Computed values

Q: What does HSE06 give for Sn$_{2}$Pb$_{2}$Te$_{3}$S (No. 123) (remark: doubtful: it includes the strain energy of another functional's geometry)?
A: The energy of mixing from PbSnS2 and PbSnTe2 in the P4/mmm structure is 61.09 meV/atom.